We ran LAK on r2SCAN geometries on a Ga atom (bonded to 4 O; 3.56 Å from the defect) at an O vacancy holding one H (charge -1; as H on metal; the missing O was bonded to 3 Ga; nearest metals Ga at 1.4 Å, Ga at 1.6 Å, Ga at 2.2 Å, Ga at 3.4 Å and Zn at 3.4 Å) in Ga-Zn-O in the amorphous phase (Ga:Zn at. ratio 2:1) (remark: such values missed their lab check; a learned potential made the glass; metals trap two of the electrons, and in HSE06 such forms are almost never as stable as charge +1) and found that its quadrupole coupling C_Q of ⁷¹Ga is -9.1 MHz.

When a Ga atom (bonded to 4 O; 2.75 Å from the defect) at an O vacancy (charge +2; the missing O was bonded to 1 In, 1 Ga and 1 Zn; nearest metals In at 2.3 Å, Zn at 2.4 Å, Ga at 2.7 Å, Zn at 2.9 Å and Zn at 3.5 Å) in underdense amorphous InGaZnO4 of density 4.75 g/cm³ is calculated with LAK on r2SCAN geometries (remark: such values missed their lab check; a learned potential made the glass; includes a lasting rearrangement of the glass), the quadrupole coupling C_Q of ⁷¹Ga is 21.7 MHz.

When a Ga atom (bonded to 5 O; 3.54 Å from the defect) at interstitial H (charge +1; as a hydroxyl; nearest metals Ga at 2.5 Å, Ga at 2.6 Å, Ga at 2.9 Å, Ga at 3.0 Å and Ga at 3.3 Å) in Ga2O3 in the amorphous phase is calculated with LAK on r2SCAN geometries (remark: such values missed their lab check; a learned potential made the glass; the sign means little, as η is near 1), the quadrupole coupling C_Q of ⁷¹Ga is -17.9 MHz.

We ran r2SCAN on a Ga atom (bonded to 4 O at 1.82 to 1.92 Å) in amorphous In-Ga-Zn oxide (In:Ga:Zn = 1:3:2) (defect-free, quenched sample 1) (remark: such values missed their lab check; a learned potential made the glass) and found that its quadrupole coupling C_Q of ⁷¹Ga is -15.5 MHz and its field-gradient asymmetry η is 0.76.